Computed values

| Formula | Space group | Case | Method | Remark | Result |
|---|---|---|---|---|---|
| hydroxylated (0001) face of La2O3 in the hexagonal phase with an areal density of 10.0 OH per nm² | - | band of the antisymmetric La-O stretch of OH bonded to three La (mixed with the bend of OH bonded to three La; 2 modes per cell) at the reacting site after the step O-H* + MoO2Cl2 → O-MoO2Cl* + HCl, cell area 1.2 nm² | GGA-PBEsol | one of several forms of this termination; the product may have lower forms | average interatomic distance in the bonds that stretch 2.468 Å |
| GaN | P63mc, #186 | (10-10) cleavage with H occupying interstitial sites on the fracture plane, WZ phase, H coverage of the plane 6.04 nm⁻² = 1 per 1×1 surface cell, cell charge q = 0, interlayer distance at the cut 1.84 Å, both faces Ga–N terminated, relaxed H-decorated surface after cleavage | r²SCAN | on a k-mesh that may miss the band edges | calculated slab bandgap with surface states 0.06 eV |
| otherwise Cl-covered Si(001)-2×1 | - | reaction GeH3SiH3(g) → GeH3* + SiH3* (dissociative adsorption) at the two atoms of one dimer (bare Si and bare Si), 2.36 nm² cell | transition-state theory on HSE06-D3(BJ)//r²SCAN+rVV10 with a ωB97M-V cluster correction | r2SCAN+rVV10 missed its lab check on barriers; a lower path may exist | base-10 logarithm of the forward reaction rate (s⁻¹ per vacant site) for the gaseous reactant at 1 Torr and 400 °C -0.2; base-10 logarithm of the forward reaction rate (s⁻¹ per vacant site) for the gaseous reactant at 1 Torr and 600 °C 0.3; base-10 logarithm of the forward reaction rate (s⁻¹ per vacant site) for the gaseous reactant at 1 Torr and 800 °C 0.7; base-10 logarithm of the forward reaction rate (s⁻¹ per vacant site) for the gaseous reactant at 1 Torr and 1000 °C 0.9; log10 k for the surface reaction of the adsorbed reactant (k in s⁻¹, 400 °C) 5.1; log10 k for the surface reaction of the adsorbed reactant (k in s⁻¹, 600 °C) 6.8 |
| N2H4(ads) → NH2NH(ads) + H(ads) on Mo(110) at a PF3 precoverage of 3.6 nm⁻² | - | surface cell area 1.12 nm² | r²SCAN+rVV10//rev-vdW-DF2 | the same calculation in rev-vdW-DF2 missed its lab check on clean surfaces' barriers; the barrier may be too high, as the path starts above the reactants' lowest state | forward activation barrier from the adsorbed reactant 0.97 eV; activation energy of the reverse reaction from the separately adsorbed products 1.93 eV; ΔEa,app (covered − clean), with gas-phase reference states -0.28 eV |
| phosphorus atom replacing oxygen in a free-standing BiOCl monolayer | - | - | dielectric-dependent range-separated hybrid r²SCAN | such values missed their lab check | ε(+1/-1) − Ev 2.92 eV; Ec − ε(+1/-1) 2.01 eV; (+1/-1) charge transition level relative to the vacuum level -5.88 eV |
| gas-phase oxidative addition Cu(hfac) + HI → CuH(hfac)I | - | hfac: hexafluoroacetylacetonate | ωB97X-D3(BJ) | - | q_Hirshfeld(Cu) in the first reactant 0.47 e; I–H bond length (reacting bond, second reactant) 1.61 Å; Mayer bond order (MBO) of the reactive I–H bond in the second reactant 0.99; Hirshfeld charge on I in the second reactant -0.06 e |
| an adlayer of cod on Rh(100) | - | 1.82 nm² cell, cod: 1,5-cyclooctadiene | RPBE//rev-vdW-DF2 | not checked against measurements; a forced packing, past saturation | average E_ads at 4.4 adsorbates/nm², negative for exothermic adsorption 2.18 eV; average E_ads at 5.0 adsorbates/nm², negative for exothermic adsorption 3.51 eV |
| Ga-Zn-O in the amorphous phase (Ga:Zn at. ratio 1:5) | - | O atom (bonded to 4 Zn; 3.15 Å from the defect) at an O vacancy (charge +2; the missing O was bonded to 5 Zn; nearest metals Zn at 2.3 Å, Zn at 2.3 Å, Zn at 2.4 Å, Zn at 2.6 Å and Zn at 2.7 Å) | r²SCAN | such values missed their lab check; a learned potential made the glass; includes a lasting rearrangement of the glass | nuclear quadrupole coupling constant C_Q of ¹⁷O -2.80 MHz; EFG asymmetry parameter η 0.52 |
| Ta | Im-3m | Si on Ta's site at the ⟨100⟩ edge dislocation, Burgers vector ⟨100⟩, line along ⟨011⟩, glide plane (011), one defect per 9.3 Å of line | GGA-PBEsol | the same calculation in r2SCAN missed its lab check | dislocation binding energy Eb (Eb > 0 means attraction) 2.23 eV |
| Ga-Zn-O in the amorphous phase (Ga:Zn at. ratio 2:1) | - | H atom (of a hydroxyl; nearest O at 0.988 and 1.63 Å; its O has Zn at 1.85 Å (which has 4 O), Zn at 1.95 Å (3 O)) at interstitial H (charge -1; as a hydroxyl; nearest metals Zn at 2.3 Å, Ga at 2.4 Å, Ga at 2.5 Å, Zn at 2.6 Å and Ga at 3.3 Å) | HSE06 on r²SCAN geometries | such values missed their lab check, which had only other elements; a learned potential made the glass; it may ionize in a larger cell; metals trap two of the electrons | nuclear quadrupole coupling constant C_Q of ²H 0.215 MHz; EFG asymmetry parameter η 0.06 |
| initially bare α-Al2O3(0001) with 2.9 × 10¹⁴ O atoms/cm² each replaced by 2 Cl | - | 1.37 nm² surface cell | r²SCAN+rVV10 | a rebuilt layer, which a real surface needn't reach | modification-induced vacuum level shift, measured against the potential deep inside the slab 2.08 eV |
| gas-phase TiH3Cl···AlH3 adduct formed prior to ligand exchange to TiH4 and AlH2Cl | - | calculated as a singlet | r²SCAN-D4//ωB97X-D3(BJ) | not checked against measurements | enthalpy minus the summed enthalpies of the isolated reactants, all at 298 K -190.3 kJ mol⁻¹ |
| Al–Cl bond cleavage in Al(CH3CH(CH2)CH3)3Cl* to give Al(CH3CH(CH2)CH3)3* and Cl* on the Al-terminated (100) surface of NiAl | - | - | rev-vdW-DF2 | this method missed its lab check; no saddle was found on the path | barrier along the proposed path, relative to the adsorbed reactant 0.51 eV |
| amorphous InGaZnO4 slab bearing 6.9 OH per square nanometer of surface | - | band of the bend of OH bonded to Ga (mixed with the bend of OH bonded to two Zn; one mode per cell) at the reacting site before the step O-SiH2(NEt2)* + H2O → O-SiH2(OH)* + HNEt2 (earlier: SiH2(NEt2)2 binds at O-H and loses NEt2 as HNEt2), cell area 1.2 nm² | GGA-PBEsol | such values missed their lab check in r2SCAN+rVV10; one small patch, and a learned potential made the glass | harmonic vibrational frequency 830 cm^-1 |
| MgO | Fm-3m, #225 | substitutional rhodium impurity at the magnesium site, μ_tot(q = +1) = 0 μB, μ_tot(q = 0) = 1 μB | r²SCAN + one-dimensional multiphonon theory with HSE06 coupling | other routes probably dominate; such values missed their lab check badly, and real capture can be far faster | direct multiphonon hole capture cross-section at 300 K, charge state 0 2.5e-24 cm² |
| α-As2Se3 | - | substitutional gold impurity at the arsenic site, Wyckoff position 4e, coordinated by 3 Se at 2.43 Å on average | DD-RSH-CAM | spin-orbit coupling matters here, and is left out; less sure for a partly filled d or f shell; a lower state may be missing | ε(+2/0) − Ev 0.59 eV; Ec − ε(+2/0) 1.56 eV; ε(0/-1) − Ev 0.84 eV; Ec − ε(0/-1) 1.32 eV |
| TiN(111), with a full layer of NH in the places of the next N | - | C atom (in CH3O3S, which has no bond to the surface; bonded to 3 H and S) of reacted MeSO3H (split into CH3O3S (with no bond to the surface) and H (on N)), coverage 1.08 per nm² | PBEsol ΔSCF on r²SCAN+rVV10 geometries | its lab check passed, but had no case like this; an idealized termination; other products may be lower; the hole is probably overscreened in this small cell; a charge-transfer final state, so the main line may lie higher | C 1s core-level binding energy relative to EF (calibrated against one experimental peak) 286.10 eV |
| adsorbed C2H5 on Ru(0001) bearing 1.3 preadsorbed 1,5-cyclooctadiene (cod) molecules per nm² | - | 1.59 nm² cell, cod: 1,5-cyclooctadiene | RPBE//rev-vdW-DF2 | the same calculation in rev-vdW-DF2 missed its lab check on clean surfaces; the clean surface's cell may differ in width | shift in adsorption energy vs. the clean surface (positive if weaker) 0.28 eV |
| outward diffusion of S at the Cu(100) surface | - | 1.7 S atoms/nm², from its most stable site 2.15 to 4.3 Å deep to that on the surface | rev-vdW-DF2 + harmonic transition-state theory | not checked against measurements; the saddle leads to a state with a displaced host atom | log10 k (k in s⁻¹) at 200 °C 11.8; log10 k (k in s⁻¹) at 300 °C 12.0; log10 k (k in s⁻¹) at 400 °C 12.1 |
| Si2N2O | - | O recoil, sinoite-type, c < b < a setting, 2-coordinated by Si, 200-atom cell, T = 0 K, PKA direction ~3° from [100], 18° from the closest bond direction, passing 0.5 Å from the Si atom 1.6 Å ahead | r²SCAN molecular dynamics | this method missed its lab check in oxides; from the kinematics of one head-on collision with a free atom | lowest Xe ion impact energy that can deliver the threshold recoil for any residual damage 88.3 eV; minimum incident electron energy to transfer the threshold displacement energy (any surviving defect) 207 keV |
| silanol-terminated SiO2(101) in the α-cristobalite structure, αOH = 4.9 OH/nm² (single silanols only) | - | reaction O-Mn(iPr-amd)* + H2S → O-Mn(SH)* + HiPr-amd (co-reactant's ligand exchange; following O-H* + Mn(iPr-amd)2 → O-Mn(iPr-amd)* + HiPr-amd; the grafted Mn is bonded to one O and one OH of the surface; iPr-amd = N,N'-diisopropylacetamidinato), 1.63 nm² surface cell | r²SCAN+rVV10 | this method missed its lab check on barriers; a barrierless path may exist; a lower path may exist | Ea from the adsorbed state 0.18 eV; transition-state energy relative to the separated reactants -0.28 eV; reverse activation energy from the adsorbed products 1.22 eV; ΔE‡_overall, largest rise from any state to a subsequent one, desorption step included 1.89 eV |
| a-Ga2O3 | - | O atom (bonded to 3 Ga; 2.62 Å from the defect) at an O vacancy holding one H (charge +1; as H on metal; the missing O was bonded to 3 Ga; nearest metals Ga at 1.9 Å, Ga at 2.1 Å, Ga at 2.1 Å, Ga at 3.0 Å and Ga at 3.2 Å) | LAK on r²SCAN geometries | such values missed their lab check; a learned potential made the glass | nuclear quadrupole coupling constant C_Q of ¹⁷O 5.12 MHz |
| lone Zn adatom on a suspended 1T-PtSe2 sheet, one layer thick, with a single Pt vacancy | - | adsorption from the upper side, relaxed | r²SCAN+rVV10 | - | Zn Bader charge 0.49 e; Hirshfeld spin moment of Zn 0.00 Bohr magnetons; net magnetic moment (spin) 0.0 Bohr magnetons; r_min(Zn–Se) 2.52 Å |
| a-In–Ga–Zn–O with cation ratio In:Ga:Zn = 1:1:2 | - | O atom (neighbours Ga at 1.85 Å (which has 4 O), Ga at 1.87 Å (4 O), Zn at 1.89 Å (4 O); 3.71 Å from the defect) at an O vacancy (charge 0; the missing O was bonded to 2 Ga and 1 Zn; nearest metals Zn at 1.5 Å, Ga at 1.8 Å, Ga at 2.1 Å, Zn at 3.1 Å and Zn at 3.3 Å) | LAK ΔSCF on r²SCAN geometries | not checked against measurements; a learned potential made the glass; includes a lasting rearrangement of the glass | EB(O 1s) − ⟨EB(O 1s, defect-free film)⟩ 0.32 eV |